Q: What does HSE06 give for interstitial Li in β-Si3N4 (P63/m) (charge +1)?
A: The distance from Li to N (the 6 nearest N) is 2.44 Å.